Calculated properties

Calculations on CdMgZn2Se2S2 (P3m1) (2 + 2 superlattice) with PBE0@PBE yield a theoretical band gap of 3.19 eV.
Calculations on Hf2PdZn (P4/mmm) with DFT (PBEsol) yield a density of 12.58 g/cm³, a mean distance to the nearest neighbour of 2.830 Å, a lattice constant a of 3.324 Å, a lattice constant c of 6.315 Å and a mean distance from Hf to its 14 nearest neighbours of 3.019 Å.